Crystal; Space group; System; Theory; Remark; Result
TaIrCuIn; F-43m; -; optPBE-vdW; -; "elastic stiffness constant C11 183.5 GPa; elastic stiffness constant C12 185.1 GPa; elastic stiffness constant C44 80.43 GPa"
monoclinic GaBr2I; C2/m; keeping the ScBr2I lattice; r²SCAN+D3(BJ); -; bulk modulus B0 11 GPa
Dy2MnS5; Pbam; -; GGA-PBE; 4f levels left out; theoretical lowest unoccupied minus highest occupied band energy on the Brillouin-zone sampling grid (can exceed the band gap, 0 if smaller than 0.1 eV) 0.00 eV
CoPt2Pd5; I4/mmm; spins ferromagnetic; r²SCAN; -; average volume per atom 14.7 A^3/atom
orthorhombic Na2CsAs; Pmmn; -; HSE; -; formation enthalpy -0.43 eV per atom
trigonal NiIrRaSe6; P312; keeping the RaIrPtSe6 lattice; HSE; -; N(E) within ~0.2 eV of EF 0.340 states/eV per atom
trigonal Cu2AsCl; P3m1; at 1.5 GPa; r²SCAN; -; average volume per atom 16.8 A^3/atom
monoclinic Te2O2SeS; Pm; biaxially strained by -2% in the (001) plane; rev-vdW-DF2; doubtful: it relaxed to a cell whose proportions differ from the given one's by over 8%; "hole effective mass (harmonic mean over directions) 0.609 m_0; median optical transition energy 3.381 eV; elastic strain energy 4.577 meV/atom; mean in-plane stress (negative in compression) -1.885 GPa"
monoclinic Ni3Pd5Fe2; C2/m; -; MACE-MPA-0 (machine-learned potential); -; bulk modulus B0 171 GPa
monoclinic Mg5CaSe6; C2/m; -; r²SCAN; -; hole effective mass (harmonic mean over directions) 0.413 m_0
rhombohedral Sn4NiPd2; R-3m; +3% strain applied along the [1-100] axis; HSE; -; average volume per atom 20.2 A^3/atom
orthorhombic Ni5PtSi6; Pmm2; -; WC; -; formation enthalpy -0.52 eV per atom
trigonal LaNa3As2; P-3m1; -; GW (G0W0@HSE06); -; theoretical bandgap energy 1.63 eV
trigonal praseodymium oxysulfide; P-3m1; -; MS-B86bl; doubtful: the cell isn't fully relaxed; total magnetic moment per atom 0.80 μB per atom
rhombohedral Zn5Pb2S5Se2; R3m; -; SG4; -; hole effective mass (harmonic mean over directions) 0.398 m_0
tetragonal Pt3Cr2; I4/mmm; -; SevenNet-l3i5 (machine-learned potential); -; "elastic stiffness constant C44 75.88 GPa; ν_VRH 0.319; polycrystalline longitudinal sound velocity 4.152 km s⁻¹; S-wave velocity of the polycrystalline material 2.143 km s⁻¹; elastic-constant Debye temperature TD 295.3 K"